We ran PET-OMat-S (machine-learned potential) on B2Fe3Ni (Fmm2, orthorhombic) and found that its atomic volume is 9.0 Å3/atom.
We ran PET-OMat-S (machine-learned potential) on TaW5 (P2/m, monoclinic) and found that its atomic volume is 16.4 Å3/atom.
When Al3As4Ga (P-43m, cubic) is calculated with PBE, the polycrystalline shear modulus in the Voigt-Reuss-Hill approximation is 40.02 GPa, the VRH Young's modulus is 99.83 GPa, the enthalpy of mixing ΔH_mix from the F-43m end members AlAs and GaAs is 2.526 meV atom⁻¹, the Poisson's ratio (Voigt–Reuss–Hill average) is 0.247, the Vickers hardness (empirical model) is 6.042 GPa and the longitudinal sound velocity vl (polycrystalline) is 5.486 km s⁻¹.
When FeSi-type CoSi is calculated with optB86b-vdW (remark: doubtful: it includes the strain energy of another functional's geometry), the ΔEf is -0.61 eV/atom. When it is measured, the formation enthalpy is -24 kcal/mol (FeSi type).
When AsCdCo (P4/nmm, tetragonal) is calculated with PBEsol (remark: without LO-TO splitting), the highest optical phonon frequency at Γ is 231 1/cm.
When the (11-20) facet of Co2Fe (P-6m2, hexagonal) (7.3 Å thick film) is calculated with PBEsol, the magnetization M is 2.06 μB per atom.
We ran PBE on Al3As4B (R3m, rhombohedral) and found that its calculated Eg is 0.55 eV.
When the (110) facet of cubic AlP (11.6 Å thick film) is calculated with r2SCAN (remark: doubtful: it includes the strain energy of another functional's geometry), the surface energy σ is 1.05 J/m^2.
We ran PBEsol on the (100) facet of Ruddlesden–Popper KLaO4Ti (3.8 Å thick film) and found that its VBM depth below vacuum is 5.36 eV.
When the (10-10) facet of wurtzite MgTe (8.0 Å thick film) is calculated with HSE06@PBE, the calculated Eg is 3.24 eV. Measurements on bulk MgTe (β, wurtzite, P63mc) find a band gap of 3.49 eV (direct).
When a neutral Al-on-B antisite (site 3 of 4) in B4AlNSb4 (Cm) (30-atom cell) is calculated with HSE06, the calculated highest occupied to lowest unoccupied eigenvalue gap is 0.165 eV.
We ran PET-OMAD-S (machine-learned potential) on a neutral Y vacancy in C15 YIr2 (Fd-3m) (24-atom cell, Ir-rich) and found that its formation energy E_f is 1.43 eV.
When the (001) facet of Al2Cu2Pt (C2/m, monoclinic) (4.5 Å thick film) is calculated with PBEsol (remark: doubtful), the N(E) within ~0.2 eV of EF is 0.492 states/eV per atom.
We ran r2SCAN on the (001) facet of Mo2Si6W (C222, orthorhombic) (19.7 Å thick film) and found that its work function φ is 4.06 eV.
We ran PBEsol on an Al-for-Si substitution (site 1 of 2) in Ge5Si3Sn2 (I-4m2, tetragonal) (substitution level 1/9) and found that its lattice constant a is 4.079 Å, its cell length c is 29.11 Å, its avg. dopant–NN distance (4 neighbors) is 2.484 Å and its atomic volume change ΔΩ/Ω0 is 0.702 %.
When the (110) facet of zinc-blende NNb (F-43m, cubic) (16.8 Å thick film) is calculated with PBE, the N(E) within ~0.2 eV of EF is 0.469 states/eV per atom.
When neutral interstitial F in rhombohedral AlF3 (32-atom host supercell) is calculated with PBE, the maximum change in position of a host atom is 0.106 Å.
We ran vdW-DF2 on the (10-10) facet of HfN3Zr2 (P-3m1, trigonal) (5.6 Å thick film) and found that its calculated Eg is 0.00 eV.
When AlTa (R-3m, rhombohedral) is calculated with PBEsol (remark: doubtful: it includes the strain energy of another functional's geometry), the ΔEf is -0.06 eV/atom. When AlTa (phase not stated) is measured, the formation enthalpy is -19.2 kcal/mol (298 K).
When AlIn4N5 (C2/m, monoclinic) is calculated with PBEsol, the calculated Eg is 0.52 eV.
We ran PBEsol on a P-for-S substitution in MnS (R-3m, rhombohedral) (substitution level 1/14) and found that its lattice constant a is 3.561 Å, its cell length c is 8.592 Å, its avg. dopant–NN distance (6 neighbors) is 2.392 Å and its atomic volume change ΔΩ/Ω0 is -1.561 %.
When the (0001) facet of hexagonal close-packed La (11.9 Å thick film) is calculated with rev-vdW-DF2, the N(E) within ~0.2 eV of EF is 1.798 states/eV per atom.
We ran LDA on the (010) surface of Zr2SiGe (P21/m) (5.8 Å film) and found that its calculated Eg is 0.00 eV.
When the (010) surface of Ta2Nb2CN3 (C2/m) (7.5 Å film) is calculated with PBEsol, the work function φ is 4.18 eV.